{"formula": "monoclinic In2Sn", "sg": "C2/m", "xc": "DFT-r2SCAN", "ρ_calc [g/cm3]": 7.05}
{"formula": "tetragonal cadmium sulfide (CdS)", "sg": "I4/m", "xc": "r2SCAN+rVV10", "remark": "elastically unstable", "ρ_calc [g/cm3]": 4.02, "experimental value": "CdS (wurtzite, zincblende): density 4.82 g/cm³ (300 K)"}
{"formula": "orthorhombic Ni3AsSe", "sg": "Pmc2_1", "xc": "DFT-r2SCAN", "remark": "elastically unstable", "ρ_calc [g/cm3]": 7.42}
{"formula": "monoclinic PrCo2Ga", "sg": "P2/m", "xc": "DFT-r2SCAN", "ρ_calc [g/cm3]": 7.67}
{"formula": "orthorhombic Ba2FeO4", "sg": "Pnma", "xc": "r2SCAN+U", "ρ_calc [g/cm3]": 5.57}
{"formula": "tetragonal SrTi2Sb2O", "sg": "P4/mmm", "xc": "DFT-r2SCAN", "ρ_calc [g/cm3]": 5.53}
{"formula": "orthorhombic Y3SbS6", "sg": "Cmc2_1", "xc": "DFT-r2SCAN", "ρ_calc [g/cm3]": 4.01}
{"formula": "tetragonal Sr2MnAu3Sb4", "sg": "P-4m2", "xc": "r2SCAN+rVV10", "ρ_calc [g/cm3]": 8.56}
{"formula": "Cs5Cu3I2Cl6", "sg": "Cmcm", "xc": "r2SCAN+rVV10", "ρ_calc [g/cm3]": 4.23}
{"formula": "tetragonal Zr3NbCu2", "sg": "P4/mmm", "xc": "DFT-r2SCAN", "remark": "elastically unstable", "ρ_calc [g/cm3]": 7.42}
{"formula": "tetragonal Ba2Pd4SbAs3", "sg": "P-4m2", "xc": "DFT-r2SCAN", "ρ_calc [g/cm3]": 7.91}
{"formula": "La3RuBr3", "sg": "I4132", "xc": "r2SCAN+rVV10", "ρ_calc [g/cm3]": 5.74}